Computed values

With TPSSh, we obtain for In4GaSb5 in Imm2 (under biaxial strain of -2.4% in the (001) plane) a theoretical band gap of 0.20 eV. Experimentally, unstrained Ga0.2In0.8Sb (alloy, F-43m) has a band gap of 0.23 eV (polycrystal, 300 K, electrical and optical).
Calculations on Ba4SbP in P4/mmm with r2SCAN yield a formation energy of -1.04 eV/atom.